Crystal  Symmetry  Theory  Result
Nb2V3Pt  P63/mmc  r2SCAN  electronic density of states N(E$_{F}$) with SO coupling 0.96 per eV per atom; cohesive energy per atom with spin-orbit coupling (SOC) 5.65 eV/atom
MnPt2Zn2  Cmmm  r2SCAN  electronic density of states N(E$_{F}$) with SO coupling 0.31 per eV per atom; cohesive energy per atom with spin-orbit coupling (SOC) 3.80 eV/atom
Y$_{5}$Mn$_{2}$Te$_{2}$  Cmcm  r2SCAN+rVV10  electronic density of states N(E$_{F}$) with SO coupling 0.51 per eV per atom
AgIn$_{4}$Sn  Fddd  r2SCAN  electronic density of states N(E$_{F}$) with SO coupling 0.42 per eV per atom
AcNpN$_{2}$F  P4/nmm  r2SCAN  electronic density of states N(E$_{F}$) with SO coupling 0.18 per eV per atom
In$_{7}$Bi$_{3}$  Cmmm  r2SCAN+rVV10  electronic density of states N(E$_{F}$) with SO coupling 0.50 per eV per atom
LaCu$_{4}$Au  F$\bar{4}$3m  r2SCAN  electronic density of states N(E$_{F}$) with SO coupling 0.38 per eV per atom
CuIn$_{2}$Te$_{4}$  C2/m  r2SCAN+rVV10  electronic density of states N(E$_{F}$) with SO coupling 0.20 per eV per atom
LaZnBi$_{2}$  I4/mmm  r2SCAN+rVV10  electronic density of states N(E$_{F}$) with SO coupling 0.41 per eV per atom
HfMnPt$_{2}$  P4/mmm  r2SCAN  electronic density of states N(E$_{F}$) with SO coupling 0.34 per eV per atom; cohesive energy per atom with spin-orbit coupling (SOC) 5.77 eV/atom
Y10Ge3Sb3  P-62m  r2SCAN  electronic density of states N(E$_{F}$) with SO coupling 0.62 per eV per atom
TiTeS  P3m1  r2SCAN+rVV10  electronic density of states N(E$_{F}$) with SO coupling 0.34 per eV per atom
TaNbAs$_{2}$  Imm2  r2SCAN  electronic density of states N(E$_{F}$) with SO coupling 0.05 per eV per atom
TaCrRh$_{6}$  P4/mmm  r2SCAN  electronic density of states N(E$_{F}$) with SO coupling 0.75 per eV per atom; cohesive energy per atom with spin-orbit coupling (SOC) 5.69 eV/atom
Ag$_{6}$PuF$_{12}$  R$\bar{3}$  r2SCAN  electronic density of states N(E$_{F}$) with SO coupling 0.49 per eV per atom
La$_{2}$Mn$_{3}$IrSi$_{4}$  P$\bar{4}$m2  r2SCAN  electronic density of states N(E$_{F}$) with SO coupling 0.40 per eV per atom; cohesive energy per atom with spin-orbit coupling (SOC) 4.99 eV/atom